DFT results

* a-InGaZnO4 at a low density of 4.75 g/cm³, Zn atom (neighbours O at 1.91, 1.97 and 1.99 Å; nearest metal In at 3.00 Å; 1.96 Å from the defect) at an O vacancy holding one H (charge 0; as H on metal; the missing O was bonded to 1 In, 1 Ga and 1 Zn; nearest metals In at 1.8 Å, Zn at 2.0 Å, Ga at 2.3 Å, In at 3.7 Å and Zn at 4.1 Å): LAK on r2SCAN geometries (remark: a learned potential made the glass; this form is never the stable one in HSE06) atomic s spin population ρs in the PAW sphere 0.017 electrons, on-site p spin magnetisation within the PAW radius 0.025 electrons, d-projected spin population within the atomic PAW sphere 0.010 electrons